Simulation summary

At the LAK on r2SCAN geometries level, an O atom (bonded to 4 Zn; 2.93 Å from the defect) at interstitial H (charge -1; as a hydroxyl; nearest metals Zn at 2.4 Å, Ga at 2.4 Å, Zn at 2.4 Å, Zn at 2.7 Å and Zn at 2.7 Å) in amorphous Ga-Zn-O with Ga:Zn = 1:2 (remark: such values missed their lab check; a learned potential made the glass; metals trap two of the electrons, and in HSE06 such forms are almost never as stable as charge +1; the sign means little, as η is near 1) shows a ¹⁷O C_Q of -1.55 MHz.
At the RPA+rSE@PBEsol//r2SCAN+rVV10 level, NH3 on aminated monoclinic-phase HfO2(001), 3.8 μ₂-NH2 and 3.8 μ₂-OH per nm² (molecular adsorption, coverage 0.95 nm⁻²) (remark: not checked against measurements; the surface is metastable, as it has a lower form) shows a ΔE_ads (negative means binding) of -0.97 eV.
At the rev-vdW-DF2//r2SCAN+rVV10 level, the etch step (*O)3Si(CH3) + HCl(g) → (*O)3SiCl + CH4(g) (HCl replacing CH3) on amorphous SiO2 with 4.1 Si-CH3 per nm² (at the Si that starts bonded to O at 1.62, O at 1.64, O at 1.67 and C at 1.85 Å, whose 1.85 Å bond breaks, 1.45 nm² cell) (remark: not checked against measurements; one patch of a glass that a learned potential made; one site of one small amorphous model) shows an E_ads = E(surface + reactant) − E(surface) − E(reactant) of -0.31 eV.
According to CCSD(T)//ωB97X-D3(BJ), gas-phase negative ion formation via e⁻ + SiHFCl → SiHF⁻ + Cl (remark: not checked against measurements) has a 0 K thermochemical threshold energy of 2.64 eV.